Calculated properties

Compound	Space group	System	Theory	Remark	Result	expt.
strontium orthostannate (Sr2SnO4)	#138	(110) facet, Sr2SnO4-terminated, with O beneath, from the bulk band edges	HSE06 hybrid DFT	-	valence band maximum below the vacuum level 5.63 eV	-
InPaI6	#12	-	r2SCAN+rVV10	-	mean atomic volume 45.2 Å³ per atom	-
Zr0.5Ti0.5N	Fm-3m	random alloy	r2SCAN meta-GGA	-	E_mix 59.4 meV/atom; ΔH_mix/[x(1 − x)] 0.475 eV per shared site; crystallographic density Dx 6.39 g cm⁻³; departure of the cell volume from Vegard's law (positive if larger) 1.3 %	-
potassium borohydride (KBH4)	#137	(001) facet, terminated by 2 H, with KB beneath, from the bulk band edges	r2SCAN meta-GGA	-	valence band maximum below the vacuum level 7.01 eV	-
α-silver antimony sulfide	#15	Ag self-interstitial (Ag(i)), at the allowed chemical potentials that minimize its formation energy	r2SCAN with HSE06 band edges	-	E_form (EF at midgap) 0.69 eV	-
Gd5Ir2(001) surface	#15	GdIr-terminated, with Gd beneath	r2SCAN meta-GGA	-	surface formation energy 1.19 J m-2	-
La2RhAl4Ge2	I4/mmm	(101) surface, ending in Al over Ge	r2SCAN meta-GGA	-	surface formation energy 1.27 J m-2	-
silica (SiO2)	#72	(011) facet, O-terminated, with Si beneath, from the bulk band edges	HSE06 hybrid DFT	-	valence band maximum below the vacuum level 10.65 eV	SiO2 (amorphous): ionisation energy 9.4 eV
BaSb2Xe5F22(010) surface	#69	F-terminated, with 4 F beneath, from the bulk band edges	HSE06 hybrid DFT	-	electron affinity χ 5.89 eV	-
gallium oxide (Ga2O3)	#12	vacancy-assisted diffusion of substitutional N on O sites, β-phase, q = -1	r2SCAN meta-GGA	-	barrier to migration in the [0 1 0] direction 3.91 eV; energy at the top of the highest solute-atom jump 3.65 eV; Em in the (0 0 1) plane (upper bound) 4.20 eV; Em (3D, upper bound) 4.24 eV	-
BaSrNi4Ge2(10-10) surface	#187	BaNi2-terminated, with SrNi2 beneath and, on the other side, terminated by 2 Ge, with SrNi2 beneath	r2SCAN meta-GGA	-	surface energy averaged over both terminations 1.29 J m-2; half the trace of the mean surface stress tensor (tensile positive) 0.1 N/m	-
4H-silicon carbide	#186	interstitial O (O(i))	r2SCAN with HSE06 band edges	further charges may be stable	(2-/0) thermodynamic transition level above the valence band edge 2.48 eV; (2-/0) thermodynamic transition level below the conduction band edge 0.66 eV	-
high-temperature barium metasilicate	-	missing Si atom (v(Si))	r2SCAN with HSE06 band edges	-	N_unpaired (q = +2) 2; N_unpaired (q = +1) 1; N_unpaired (q = 0) 2; N_unpaired (q = -1) 1; N_unpaired (q = -2) 0.00; N_unpaired (q = -4) 0.00	-
BeAl2SiN4(101) surface	#121	terminated by a half-occupied layer of Be, with N beneath	r2SCAN meta-GGA	-	surface energy averaged over both terminations 3.05 J m-2; E − E_VBM of occupied surface states 1.26 eV; unoccupied surface-state depth (Ec − Ess) 0.28 eV; half the trace of the mean surface stress tensor (tensile positive) -1.2 N/m	-
monoclinic zirconia	-	Ge–Hf defect pair (Ge(Zr)–Hf(Zr))	HSE06 hybrid DFT	-	metastable (-/0) thermodynamic transition level above the valence band edge 3.95 eV; metastable (-/0) thermodynamic transition level below the conduction band edge 1.26 eV; metastable (2-/-) thermodynamic transition level above the valence band edge 3.46 eV; metastable (2-/-) thermodynamic transition level below the conduction band edge 1.75 eV	-
Mo2SeS3	#156	neutral missing S atom (v(S)), under S-rich growth conditions, 1a site at x = 0, y = 0, z = 0.37	r2SCAN+rVV10	-	defect formation enthalpy ΔHf 3.19 eV	-